Simulation summary

Task: estimate the PBEsol result for CuPt (space group P4/nmm) (remark: without LO-TO splitting).
Answer: maximum zone-center phonon frequency (no LO-TO splitting) 248 cm^-1

Q: What does HSEsol give for VRh2Pd (space group P4/mmm) (remark: doubtful: the average over energy may be far from the value at the Fermi level itself, and can even change the other way)?
A: The mean density of states in a window of roughly ±0.2 eV centred on EF is 0.678 states/eV per atom.

Q: What does PBEsol give for wurtzite beryllium sulfide (space group P63mc) (-0.75% biaxial strain in the (11-20) plane) (remark: without LO-TO splitting)?
A: The maximum zone-center phonon frequency (no LO-TO splitting) is 621 cm^-1.

Q: What does r²SCAN give for Pt3Au2 (space group P-3m1)?
A: The volume per atom is 16.1 Å^3/atom.

Task: estimate the RS-DDH result for RbLiGeF6 (space group P312) (on the lattice of CsLiGeF6).
Answer: calculated minimum vertical band gap 12.15 eV

Task: estimate the PBEsol result for ordered Mg0.4Cd0.6Se (space group R-3m).
Answer: calculated band gap 0.26 eV

Q: What does HSE06 give for Ti4Cd3Hg (space group I4/mmm)?
A: The net magnetic moment μ is 0.70 μB/atom.

Task: estimate the PET-OMAD-S (machine-learned potential) result for CaCu4P2 (space group R-3m) (+0.5% biaxial strain in the (0001) plane).
Answer: strain energy per atom 0.563 meV/atom and direction-averaged in-plane stress σip (positive for tension) 1.250 GPa

Q: What does PBEsol give for B2AsP (space group P-4m2)?
A: The bulk elastic modulus is 155 GPa.

Q: What does rVV10 give for CrSeTe (space group P3m1) (remark: without LO-TO splitting)?
A: The maximum zone-center phonon frequency (no LO-TO splitting) is 235 cm^-1.

Task: estimate the PBEsol result for Rb2AsCl5 (space group I4mm) (remark: doubtful).
Answer: mh* (harmonic average over directions) 2.196 m₀

Q: What does PBEsol+SOC give for CuAu-type NbIr?
A: The mean density of states in a window of roughly ±0.2 eV centred on EF is 0.838 states/eV per atom and the avg. Fermi velocity vF is 5.863 10⁵ m/s.

Q: What does HSE03+SOC give for SrPdSb (space group P63/mmc)?
A: The volume per atom is 27.4 Å^3/atom.

Q: What does r²SCAN give for LaYCu2Se4 (space group P-3m1)?
A: The calculated band gap is 1.89 eV.

Task: estimate the N12 result for BaSrAg2Se3 (space group Cm).
Answer: volume per atom 26.6 Å^3/atom

Task: estimate the HISS result for La2Zn3Al (space group Cm).
Answer: volume per atom 23.1 Å^3/atom